isolated neutral H–Sc diatomic system, spin-polarized (unrestricted), lowest state found
functional: scalar-relativistic r2SCAN
net number of unpaired spins (0.6 Å apart): 0.00
net number of unpaired spins (0.7 Å apart): 0.00
net number of unpaired spins (0.8 Å apart): 0.00
net number of unpaired spins (0.9 Å apart): 0.00
net number of unpaired spins (1 Å apart): 0.00
net number of unpaired spins (1.1 Å apart): 0.00

GaMe3 adsorbed on bare W(110), coverage 0.88 per nm², reacted: split into GaCH3 (on W) and 2 × CH3 (on W), 2 Ga-C bonds opened
functional: r2SCAN+rVV10
remark: this method missed its lab check; other products may be lower
reactive adsorption energy from the gas (negative if exothermic): -4.18 eV

monoclinic HfO2, titanium–oxygen defect pair (Ti_Hf–O_i), most stable geometry for each charge state
functional: HSE
remark: not checked against measurements
relaxation volume (charge +1, Fermi level at the valence band top): 1.7 Å³
relaxation volume (charge +1, Fermi level at the conduction band bottom): 1.7 Å³

decomposition of adsorbed CCNH2 to adsorbed CNH2 and adsorbed atomic carbon on the Co(0001) surface
functional: harmonic transition-state theory on optB88-vdW//rev-vdW-DF2
remark: the same calculation in rev-vdW-DF2 missed its lab check on barriers
log10 of the forward rate constant in s⁻¹ (200 °C): 2.7
log10 of the forward rate constant in s⁻¹ (300 °C): 4.4
log10 of the forward rate constant in s⁻¹ (400 °C): 5.6
log10 of the backward rate constant in s⁻¹ (300 °C, per site at unit coverages): 5.1